Simulation summary

## hexagonal La2O3 (P-3m1, no. 164), C atom occupying an O lattice site (CO), net spin 0 μB at charge +6 and 1 μB at charge +5, in a metastable form at charge +5
HSE06 hybrid DFT results
remark: it has rearranged away from the named sites; one charge is never the lowest (negative U); an unsure charge correction; one vibration describes it poorly; such barriers missed their lab check, and real ones can be far lower
Marcus capture barrier (electron capture at charge +6): 0.09 eV

## reaction MoH2Cp2(g) + 2/3 Si3H8(g) → MoSi2(s) + 2 CpH(g) + 8/3 H2(g)
rev-vdW-DF2 results
remark: this method missed its lab check, putting depositions too far uphill
electronic reaction energy: -1.71 eV
reaction free energy with each gas at 1 bar (200 °C): -3.43 eV
reaction free energy with each gas at 1 bar (300 °C): -3.78 eV
reaction free energy with each gas at 1 bar (400 °C): -4.12 eV

## hydroxylated α-Al2O3(0001), with 15.3 bridging OH per nm², band of the symmetric C-H stretch of CH3 bonded to N (2 modes per cell) at the reacting site before the step O-H* + O-SiMe2(NMe2)* → (O)2SiMe2* + HNMe2 (earlier: SiMe2(NMe2)2 binds at O-H and loses NMe2 as HNMe2), 1.4 nm² cell
r²SCAN+rVV10 results
remark: not checked against measurements
infrared intensity (per cell, field normal to the surface): 150 km/mol

## gaseous CHF2Cl, name: chlorodifluoromethane
binary-encounter-Bethe (BEB) theory on G0W0 levels//ωB97X-D3(BJ) results
remark: not checked against measurements
electron energy at the peak of the ionization cross section: 94 eV

## Al2Au (Fm-3m, no. 225), freestanding NW (wire axis ∥ [110], D = 1.49 nm), 41 atoms per repeat, as Al27Au14
RPBE on rescaled r²SCAN geometries results
remark: partly reconstructed from the ideal cut
density of states at the Fermi level: 0.444 states/(eV atom)

## (01-12)-oriented InF3 surface, reaction In* + 3 F* + 2 Hacnac(g) → In vacancy + InF(acnac)2(g) + 2 HF(g) (acnac = 4-iminopent-2-en-2-olate) at a top In atom (originally bonded to 6 F), 1.17 nm² cell
RPBE//r²SCAN+rVV10 results
remark: r2SCAN+rVV10 missed its lab check on which materials etch
overall reaction energy per atom removed: 2.72 eV

## TiC (Fm-3m, no. 225), In atom occupying a Ti lattice site (InTi)
r2SCAN meta-GGA results
remark: not checked against measurements
solution energy (against bulk In and bulk Ti): 6.94 eV

## the second transition state in the aqueous cleavage of the Si-O bond of Si(OSiH3)(CH3)2-OSiH3 (a cluster model of a low-k organosilicate) by OH⁻ with N(CH3)4⁺, 3 further explicit waters, etchant at 1 mol/L, its parts already together, associative path; at this point: Si-O breaks
ωB97M-V/SMD//B3LYP-D4 results
Si-O Wiberg bond order (bond to the leaving group): 0.21
intrinsic atomic orbital charge on the central Si: 1.66 e
intrinsic atomic orbital charge on the leaving O: -1.05 e

## amorphous ternary oxide containing gallium and zinc in a mole ratio of 1 to 5, Zn atom (bonded to 5 O; 2.78 Å from the defect) at interstitial H (charge +1; as a hydroxyl; nearest metals Zn at 2.4 Å, Zn at 2.5 Å, Zn at 2.6 Å, Zn at 2.8 Å and Zn at 2.8 Å)
r2SCAN meta-GGA results
remark: such values missed their lab check; a learned potential made the glass
quadrupole coupling C_Q of ⁶⁷Zn: -26.0 MHz
field-gradient asymmetry η: 0.69

## conversion of aqueous [La(C2HO4)(H2O)7]²⁺ to [La(C2O4)(H2O)6]⁺ and H⁺ accompanied by loss of one H2O, ligand, in any protonation state: oxalate
ωB97M-V/SMD//B3LYP-D4 with 12 explicit outer waters results
remark: this method missed its lab check; the method's mean absolute error on like measurements is 1.6 log units
pKa at 25 °C: 0.2
standard Gibbs energy of reaction at 25 °C: 0.9 kJ/mol

## HfO2 (Pca21, no. 29), In atom occupying a Hf lattice site (InHf), charge 0, spin 1/2, about C1 symmetry, nucleus: In with 7 O at 2.07 to 2.47 Å, part of the defect, 2.47 Å from the atom with the most spin
HSE06 hybrid DFT results
remark: a lower, rearranged state exists; the electron may be partly the host's own
quadrupole coupling eQVzz/h of ¹¹⁵In: -154 MHz
field-gradient asymmetry η: 0.76
net spin on the atom (in its Voronoi cell): 0.000 electrons
net s spin on the atom (in its PAW sphere): -0.004 electrons
net p spin on the atom (in its PAW sphere): -0.002 electrons
net d spin on the atom (in its PAW sphere): 0.004 electrons

## conversion of surface-bound Al(CH3)2 and RhCl(CO)2 into surface-bound Al(CH3)2Cl and Rh(CO)2 on Rh(211)
r²SCAN+rVV10//rev-vdW-DF2 results
remark: the same calculation in rev-vdW-DF2 missed its lab check; the slab's lower magnetic state isn't used; further bonds break past the saddle
activation barrier from the separately adsorbed reactants: 0.23 eV

## chlorine substituting for oxygen in amorphous indium gallium zinc oxide (In:Ga:Zn = 1:1:2), at an O site originally bonded to Zn at 1.94 Å, Zn at 2.00 Å, In at 2.12 Å, Ga at 2.14 Å
HISS results
remark: a learned potential made the glass; not checked against measurements; one site in one model; one of its charges may have a lower form; includes a lasting rearrangement of the glass
transition level below conduction band (+1/-1): -0.56 eV

## dissociation of cyclo[CH2CH2CHCHCH]* into CpH* and H* on the Ir(100) surface
RPBE//rev-vdW-DF2 results
remark: not checked against measurements
reaction energy (each species adsorbed separately): -0.69 eV

## diamond-cubic Ge (Fd-3m), Si on Ge's site next to interstitial H, in its lowest form at each charge
DD-r²SCAN results
relaxation volume (charge -1, Fermi level at the valence band top): 0.6 Å³
relaxation volume (charge -1, Fermi level at the conduction band bottom): -7.2 Å³
slope of the formation energy with tensile biaxial strain in the (001) plane (charge -1, Fermi level at the valence band top): -3 meV/%
slope of the formation energy with tensile strain under uniaxial stress along [110] (charge -1, Fermi level at the valence band top, minimum over orientations): -7 meV/%
slope of the formation energy with tensile strain under uniaxial stress along [110] (charge -1, Fermi level at the valence band top, maximum over orientations): 4 meV/%

## O vacancy occupied by two H in amorphous In-Ga oxide with In:Ga = 1:1, mean over sites
r²SCAN + transition-state theory results
remark: a learned potential made the glass; not checked against measurements
log10 of the lowest-barrier hop's rate per second (charge 0, from two H on metals to one H on metal and a hydroxyl, at 250 °C): 1.5